DFT results

Within r2SCAN, Cs3NaW2O8 in P-3m1 is found to have a 5p-projected electron count per Cs site in the occupied bands of 5.9, a centroid of the occupied Cs 5p PDOS (E_VBM = 0) of -5.77 eV, a 5d-projected electron count per W site in the occupied bands of 3.2, a centroid of the occupied W 5d PDOS (E_VBM = 0) of -2.83 eV, a 2p-projected electron count per O site in the occupied bands of 4.9 and a centroid of the occupied O 2p PDOS (E_VBM = 0) of -1.34 eV.

CsCdRuBr6 in C2 was studied in r2SCAN+rVV10, where its 5p-projected electron count per Cs site in the occupied bands equals 6.0, its centroid of the occupied Cs 5p PDOS (E_VBM = 0) equals -7.93 eV, its 4d-projected electron count per Cd site in the occupied bands equals 10, its centroid of the occupied Cd 4d PDOS (E_VBM = 0) equals -8.05 eV, its 4d-projected electron count per Ru site in the occupied bands equals 6.7 and its centroid of the occupied Ru 4d PDOS (E_VBM = 0) equals -2.15 eV.

KLiO in Cmce was studied in r2SCAN, where its 3p-projected electron count per K site in the occupied bands equals 6.0, its centroid of the occupied K 3p PDOS (E_VBM = 0) equals -13.25 eV, its 2p-projected electron count per O site in the occupied bands equals 5.5 and its centroid of the occupied O 2p PDOS (E_VBM = 0) equals -0.69 eV.

Cr3B7O13Br in F-43c was studied in r2SCAN+U, where its 3d-projected electron count per Cr site in the occupied bands equals 4.4, its centroid of the occupied Cr 3d PDOS (E_VBM = 0) equals -1.59 eV, its 2p-projected electron count per B site in the occupied bands equals 1.1, its centroid of the occupied B 2p PDOS (E_VBM = 0) equals -8.22 eV, its 2p-projected electron count per O site in the occupied bands equals 4.9 and its centroid of the occupied O 2p PDOS (E_VBM = 0) equals -6.08 eV.

Within r2SCAN, Mg5PdAu6 in Immm is found to have a 4d-projected electron count per Pd site in the occupied bands of 9.5, an occupied Pd 4d band centre relative to EF of -2.42 eV, a 5d-projected electron count per Au site in the occupied bands of 9.8 and an occupied Au 5d band centre relative to EF of -4.97 eV.

Within r2SCAN, EuAg4In8 in I4/mmm is found to have a 5s-projected electron count per In site in the occupied bands of 1.2, an occupied In 5s band centre relative to EF of -5.56 eV, a 5p-projected electron count per In site in the occupied bands of 2.1 and an occupied In 5p band centre relative to EF of -3.54 eV.

Within r2SCAN+rVV10, C9H11NO3S in P21/m is found to have a 2p-projected electron count per C site in the occupied bands of 2.7, a centroid of the occupied C 2p PDOS (E_VBM = 0) of -5.17 eV, a 1s-projected electron count per H site in the occupied bands of 0.7, a centroid of the occupied H 1s PDOS (E_VBM = 0) of -5.54 eV, a 2p-projected electron count per O site in the occupied bands of 4.3 and a centroid of the occupied O 2p PDOS (E_VBM = 0) of -4.70 eV.

Cs2Ag2SeS in P21/m was studied in r2SCAN+rVV10, where its 5p-projected electron count per Cs site in the occupied bands equals 6.0, its centroid of the occupied Cs 5p PDOS (E_VBM = 0) equals -8.13 eV, its 4d-projected electron count per Ag site in the occupied bands equals 9.8, its centroid of the occupied Ag 4d PDOS (E_VBM = 0) equals -3.41 eV, its 4p-projected electron count per Se site in the occupied bands equals 5.1 and its centroid of the occupied Se 4p PDOS (E_VBM = 0) equals -1.40 eV.

Within r2SCAN, Th(SeO3)2 in Pna21 is found to have a 6d-projected electron count per Th site in the occupied bands of 1.4, a centroid of the occupied Th 6d PDOS (E_VBM = 0) of -3.67 eV, a 5f-projected electron count per Th site in the occupied bands of 0.6, a centroid of the occupied Th 5f PDOS (E_VBM = 0) of -2.29 eV, a 4p-projected electron count per Se site in the occupied bands of 2.1 and a centroid of the occupied Se 4p PDOS (E_VBM = 0) of -4.68 eV.

PaCuSi in P63/mmc was studied in r2SCAN, where its 3p-projected electron count per Si site in the occupied bands equals 2.9 and its occupied Si 3p band centre relative to EF equals -2.88 eV.

Hf2SbTe2 in P21/m was studied in r2SCAN+rVV10, where its 5s-projected electron count per Te site in the occupied bands equals 1.7, its occupied Te 5s band centre relative to EF equals -11.77 eV, its 5p-projected electron count per Te site in the occupied bands equals 4.3 and its occupied Te 5p band centre relative to EF equals -3.38 eV.

Sc2RuGe in P4/mmm was studied in r2SCAN, where its 3d-projected electron count per Sc site in the occupied bands equals 1.9, its occupied Sc 3d band centre relative to EF equals -2.30 eV, its 4d-projected electron count per Ru site in the occupied bands equals 7.5, its occupied Ru 4d band centre relative to EF equals -2.19 eV, its 4s-projected electron count per Ge site in the occupied bands equals 1.4 and its occupied Ge 4s band centre relative to EF equals -9.20 eV.

C14 Laves phase GdOs2 was studied in r2SCAN, where its 5d-projected electron count per Gd site in the occupied bands equals 2.3, its occupied Gd 5d band centre relative to EF equals -2.75 eV, its 4f-projected electron count per Gd site in the occupied bands equals 7.1, its occupied Gd 4f band centre relative to EF equals -4.56 eV, its 5d-projected electron count per Os site in the occupied bands equals 6.9 and its occupied Os 5d band centre relative to EF equals -2.93 eV.

Within r2SCAN, La2GaSi2 in Immm is found to have a 4p-projected electron count per Ga site in the occupied bands of 2.1, an occupied Ga 4p band centre relative to EF of -2.49 eV, a 3p-projected electron count per Si site in the occupied bands of 2.8 and an occupied Si 3p band centre relative to EF of -2.50 eV.

NbV2MoTe8 in Pmm2 was studied in r2SCAN+rVV10, where its 5s-projected electron count per Te site in the occupied bands equals 1.8, its occupied Te 5s band centre relative to EF equals -11.20 eV, its 5p-projected electron count per Te site in the occupied bands equals 4.2 and its occupied Te 5p band centre relative to EF equals -2.85 eV.

C8H18Cl2N2O2Zn in P-1 was studied in r2SCAN+rVV10, where its 2p-projected electron count per C site in the occupied bands equals 2.8, its centroid of the occupied C 2p PDOS (E_VBM = 0) equals -5.17 eV, its 2p-projected electron count per O site in the occupied bands equals 4.5, its centroid of the occupied O 2p PDOS (E_VBM = 0) equals -3.68 eV, its 3p-projected electron count per Cl site in the occupied bands equals 5.7 and its centroid of the occupied Cl 3p PDOS (E_VBM = 0) equals -1.32 eV.

Within r2SCAN+rVV10, Pd2InF8 in C2/m is found to have a 2p-projected electron count per F site in the occupied bands of 5.5 and an occupied F 2p band centre relative to EF of -4.78 eV.

GaSBr7 in Pc was studied in r2SCAN+rVV10, where its 4s-projected electron count per Ga site in the occupied bands equals 0.9, its centroid of the occupied Ga 4s PDOS (E_VBM = 0) equals -7.00 eV, its 4p-projected electron count per Ga site in the occupied bands equals 1.6, its 3p-projected electron count per S site in the occupied bands equals 3.5, its 4p-projected electron count per Br site in the occupied bands equals 5.2 and its centroid of the occupied Br 4p PDOS (E_VBM = 0) equals -1.49 eV.

Within r2SCAN, K2ZnCr2O8·2H2O in C2/c is found to have a 2p-projected electron count per O site in the occupied bands of 4.8, a centroid of the occupied O 2p PDOS (E_VBM = 0) of -2.28 eV, a 1s-projected electron count per H site in the occupied bands of 0.3 and a centroid of the occupied H 1s PDOS (E_VBM = 0) of -6.86 eV.

HfTi3As4 in P3m1 was studied in r2SCAN, where its 5d-projected electron count per Hf site in the occupied bands equals 3.1, its 3d-projected electron count per Ti site in the occupied bands equals 2.9, its occupied Ti 3d band centre relative to EF equals -2.50 eV, its 4s-projected electron count per As site in the occupied bands equals 1.6, its occupied As 4s band centre relative to EF equals -11.79 eV and its 4p-projected electron count per As site in the occupied bands equals 3.8.

CuCrAsO6 in P42nm was studied in r2SCAN+U, where its 3d-projected electron count per Cu site in the occupied bands equals 8.9, its centroid of the occupied Cu 3d PDOS (E_VBM = 0) equals -5.31 eV, its 3d-projected electron count per Cr site in the occupied bands equals 3.9, its centroid of the occupied Cr 3d PDOS (E_VBM = 0) equals -3.40 eV, its 4s-projected electron count per As site in the occupied bands equals 0.6 and its centroid of the occupied As 4s PDOS (E_VBM = 0) equals -10.30 eV.

Cd2VO3(PO4) in Cm was studied in r2SCAN, where its 2p-projected electron count per O site in the occupied bands equals 5.0 and its centroid of the occupied O 2p PDOS (E_VBM = 0) equals -2.57 eV.

C6H6AgN3O5 in P-1 was studied in r2SCAN+rVV10, where its 4d-projected electron count per Ag site in the occupied bands equals 9.8, its centroid of the occupied Ag 4d PDOS (E_VBM = 0) equals -1.74 eV, its 2p-projected electron count per C site in the occupied bands equals 2.3, its centroid of the occupied C 2p PDOS (E_VBM = 0) equals -5.71 eV, its 2p-projected electron count per O site in the occupied bands equals 4.6 and its centroid of the occupied O 2p PDOS (E_VBM = 0) equals -3.94 eV.

Within r2SCAN, Li2Mg2Si4O11 in P-1 is found to have a 3p-projected electron count per Si site in the occupied bands of 0.9, a centroid of the occupied Si 3p PDOS (E_VBM = 0) of -4.26 eV, a 2p-projected electron count per O site in the occupied bands of 5.2 and a centroid of the occupied O 2p PDOS (E_VBM = 0) of -2.39 eV.

Within r2SCAN+rVV10, Hg3MnTe4 in P-43m is found to have a 5d-projected electron count per Hg site in the occupied bands of 10, a centroid of the occupied Hg 5d PDOS (E_VBM = 0) of -6.92 eV, a 3d-projected electron count per Mn site in the occupied bands of 5.4, a centroid of the occupied Mn 3d PDOS (E_VBM = 0) of -3.20 eV, a 5s-projected electron count per Te site in the occupied bands of 1.9 and a centroid of the occupied Te 5s PDOS (E_VBM = 0) of -11.22 eV.

Within r2SCAN, Ag2BiSbSe4 in Imma is found to have a 4d-projected electron count per Ag site in the occupied bands of 9.9, a centroid of the occupied Ag 4d PDOS (E_VBM = 0) of -3.85 eV, a 6s-projected electron count per Bi site in the occupied bands of 2.0, a centroid of the occupied Bi 6s PDOS (E_VBM = 0) of -10.87 eV, a 6p-projected electron count per Bi site in the occupied bands of 2.3 and a 5s-projected electron count per Sb site in the occupied bands of 2.0.

Al2WO6 in P42/mnm was studied in r2SCAN, where its 3p-projected electron count per Al site in the occupied bands equals 0.6, its centroid of the occupied Al 3p PDOS (E_VBM = 0) equals -4.72 eV, its 5d-projected electron count per W site in the occupied bands equals 3.0, its centroid of the occupied W 5d PDOS (E_VBM = 0) equals -5.11 eV, its 2p-projected electron count per O site in the occupied bands equals 5.0 and its centroid of the occupied O 2p PDOS (E_VBM = 0) equals -3.27 eV.

Within r2SCAN+rVV10, Ba2PtSb2 in C2/m is found to have a 5p-projected electron count per Ba site in the occupied bands of 6.0, an occupied Ba 5p band centre relative to EF of -13.44 eV, a 5d-projected electron count per Pt site in the occupied bands of 9.3, an occupied Pt 5d band centre relative to EF of -2.81 eV, a 5s-projected electron count per Sb site in the occupied bands of 1.7 and an occupied Sb 5s band centre relative to EF of -8.94 eV.

Within r2SCAN+rVV10, C20H12N2O2 in P-1 is found to have a 2p-projected electron count per C site in the occupied bands of 2.6, a centroid of the occupied C 2p PDOS (E_VBM = 0) of -5.54 eV, a 1s-projected electron count per H site in the occupied bands of 0.7, a centroid of the occupied H 1s PDOS (E_VBM = 0) of -6.77 eV, a 2p-projected electron count per O site in the occupied bands of 4.7 and a centroid of the occupied O 2p PDOS (E_VBM = 0) of -3.66 eV.

Within r2SCAN, CaHgSn in P63/mmc is found to have a 5d-projected electron count per Hg site in the occupied bands of 9.9, an occupied Hg 5d band centre relative to EF of -8.19 eV, a 5s-projected electron count per Sn site in the occupied bands of 1.7, an occupied Sn 5s band centre relative to EF of -7.73 eV, a 5p-projected electron count per Sn site in the occupied bands of 4.1 and an occupied Sn 5p band centre relative to EF of -2.37 eV.

Within r2SCAN, alpha-Ta5Si3 in I4/mcm is found to have a 5d-projected electron count per Ta site in the occupied bands of 4.2, an occupied Ta 5d band centre relative to EF of -2.58 eV, a 3p-projected electron count per Si site in the occupied bands of 2.9 and an occupied Si 3p band centre relative to EF of -4.02 eV.

Within r2SCAN+U, Ba3Ce2(CO3)5F2 in C2/m is found to have a 5p-projected electron count per Ba site in the occupied bands of 6.0, a centroid of the occupied Ba 5p PDOS (E_VBM = 0) of -12.53 eV, a 5d-projected electron count per Ce site in the occupied bands of 1.1, a centroid of the occupied Ce 5d PDOS (E_VBM = 0) of -5.67 eV, a 4f-projected electron count per Ce site in the occupied bands of 1.2 and a centroid of the occupied Ce 4f PDOS (E_VBM = 0) of -0.20 eV.